DFT results

MS2 run on ordered Hf2Si2PI0.5Cl0.5 (I4mm, #107) finished: near-Fermi-level density of states (DOS, window half-width ≈ 0.4 eV) = 0.229 states/eV per atom
rSCAN run on V5B2Si (I4/mcm, #140), C_B, dopant: C, 25% finished: near-Fermi-level density of states (DOS, window half-width ≈ 0.4 eV) = 0.341 states/eV per atom
SCAN run on TaSiC2 (P3m1, #156) finished: near-Fermi-level density of states (DOS, window half-width ≈ 0.4 eV) = 0.225 states/eV per atom
DFT (LDA) run on Ge (I41/amd, #141), neutral O_i, 32-atom simulation cell, +0.5% equibiaxial strain parallel to (001) finished: near-Fermi-level density of states (DOS, window half-width ≈ 0.4 eV) = 0.027 states/eV per atom
revTPSS run on NiPt3Si4 (Pm) finished: near-Fermi-level density of states (DOS, window half-width ≈ 0.4 eV) = 0.277 states/eV per atom
DFT-r2SCAN run on Ta3CN2 (Cm), O substituting for N (site 1 of 2), 1 in 12 finished: near-Fermi-level density of states (DOS, window half-width ≈ 0.4 eV) = 0.366 states/eV per atom
DFT-PBEsol run on HfZrSe2Te2 (P3m1), neutral Zr-on-Hf antisite, 24-atom cell finished: near-Fermi-level density of states (DOS, window half-width ≈ 0.4 eV) = 0.244 states/eV per atom
DFT-PBEsol run on VHfLi2O4 (P4/mmm, #123), Ag_Li, dopant: Ag, 12.5% finished: near-Fermi-level density of states (DOS, window half-width ≈ 0.4 eV) = 0.260 states/eV per atom, near-E_F spin polarization = 50.40 %, net magnetic moment of the simulation cell (spin only) = 8.103 Bohr magnetons, largest local magnetic moment (spin contribution) = 1.827 Bohr magnetons
DFT (LDA) run on ordered Hf0.25Zr0.5Ti0.25Si (Pm, #6) finished: near-Fermi-level density of states (DOS, window half-width ≈ 0.4 eV) = 0.348 states/eV per atom
TPSS run on MnCdO2 (Cm, #8) finished: near-Fermi-level density of states (DOS, window half-width ≈ 0.4 eV) = 0.160 states/eV per atom, near-E_F spin polarization = 68.51 %, largest local magnetic moment (spin contribution) = 3.905 Bohr magnetons
BLYP run on NbSi2C3 (P3m1), neutral Si-on-Nb antisite, 24-atom cell finished: near-Fermi-level density of states (DOS, window half-width ≈ 0.4 eV) = 0.263 states/eV per atom
DFT-r2SCAN run on Os4LaAs12 (Im-3, #204), P_As, on 1 of 24 sublattice sites finished: near-Fermi-level density of states (DOS, window half-width ≈ 0.4 eV) = 0.292 states/eV per atom
TPSS run on TiHfN (Pmn21, #31) finished: near-Fermi-level density of states (DOS, window half-width ≈ 0.4 eV) = 0.492 states/eV per atom
DFT-PBE run on α-ThSi2-type LaSi2, neutral Si_i, 30-atom supercell finished: near-Fermi-level density of states (DOS, window half-width ≈ 0.4 eV) = 0.429 states/eV per atom
DFT-PBEsol run on ScLiSn (F-43m), Pb substituting for Li, 1 in 8 finished: near-Fermi-level density of states (DOS, window half-width ≈ 0.4 eV) = 0.367 states/eV per atom
GFN1-xTB (tight binding) run on ordered Ge1.5Si1.5C (P3m1, #156), Al_Si (site 2 of 3), on 1 of 12 sublattice sites finished: near-Fermi-level density of states (DOS, window half-width ≈ 0.4 eV) = 0.157 states/eV per atom
SCAN run on NbSiAs (P4/nmm), In substituting for Si, 1 in 8 finished: near-Fermi-level density of states (DOS, window half-width ≈ 0.4 eV) = 0.245 states/eV per atom
DFT-r2SCAN run on PdRuSi4 (R-3m, #166), neutral v_Si (4-fold site), 24-atom supercell (remark: doubtful) finished: near-Fermi-level density of states (DOS, window half-width ≈ 0.4 eV) = 0.320 states/eV per atom
DFT-PBE run on Sn4La3 (P21/m, #11), Ge_Sn (next to 7 La and 2 Sn), on 1 of 16 sublattice sites finished: near-Fermi-level density of states (DOS, window half-width ≈ 0.4 eV) = 0.521 states/eV per atom
DFT-r2SCAN run on IrMn3 (P63/mmc, #194) (remark: doubtful: the run may have ended in a false, metastable or unconverged electronic or spin state) finished: near-Fermi-level density of states (DOS, window half-width ≈ 0.4 eV) = 1.015 states/eV per atom
DFT-PBEsol run on Ta6CN2 (P-31m, #162), F_N, on 1 of 6 sublattice sites finished: near-Fermi-level density of states (DOS, window half-width ≈ 0.4 eV) = 0.402 states/eV per atom
DFT-PBE run on Ta2ZrC3 (P-3m1, #164), neutral v_Zr, 24-atom supercell finished: near-Fermi-level density of states (DOS, window half-width ≈ 0.4 eV) = 0.253 states/eV per atom
DFT-r2SCAN run on AgTi2 (I4/mmm, #139), with +2% equibiaxial strain applied parallel to (001) finished: near-Fermi-level density of states (DOS, window half-width ≈ 0.4 eV) = 0.618 states/eV per atom
DFT-r2SCAN run on CrMoN2 (P3m1) finished: near-Fermi-level density of states (DOS, window half-width ≈ 0.4 eV) = 0.536 states/eV per atom
rev-vdW-DF2 run on ordered Hf0.5Ti0.5SSe, Bi_Hf in a sheet, dopant: Bi, 16.7% finished: near-Fermi-level density of states (DOS, window half-width ≈ 0.4 eV) = 0.144 states/eV per atom
DFT-r2SCAN run on NiAs-type CrTe finished: near-Fermi-level density of states (DOS, window half-width ≈ 0.4 eV) = 0.406 states/eV per atom, near-E_F spin polarization = 97.17 %, largest local magnetic moment (spin contribution) = 3.856 Bohr magnetons; vs measured: ordered moment 2.45 μB (NiAs type, for Cr)
LAK run on PdPtSi2 (Pmn21, #31) finished: near-Fermi-level density of states (DOS, window half-width ≈ 0.4 eV) = 0.259 states/eV per atom
DFT-r2SCAN run on TaWSSe3 (P3m1) (remark: doubtful) finished: near-Fermi-level density of states (DOS, window half-width ≈ 0.4 eV) = 0.361 states/eV per atom
DFT-PBE run on Ge3Si2C3 (P3m1, #156), neutral v_C (site 1 of 3), 32-atom supercell finished: near-Fermi-level density of states (DOS, window half-width ≈ 0.4 eV) = 0.180 states/eV per atom
DFT-PBE run on RuSrO3 (Imma, #74), Cl_O (4-fold site), dopant: Cl, 16.7% finished: near-Fermi-level density of states (DOS, window half-width ≈ 0.4 eV) = 0.542 states/eV per atom, near-E_F spin polarization = -35.94 %, net magnetic moment of the simulation cell (spin only) = 2.804 Bohr magnetons, largest local magnetic moment (spin contribution) = 1.000 Bohr magnetons
MS2 run on Ga2NAs (R3m), C substituting for N, 1 in 7 finished: near-Fermi-level density of states (DOS, window half-width ≈ 0.4 eV) = 0.120 states/eV per atom
DFT-r2SCAN run on LaB4C2 (P4/mmm, #123) finished: near-Fermi-level density of states (DOS, window half-width ≈ 0.4 eV) = 0.246 states/eV per atom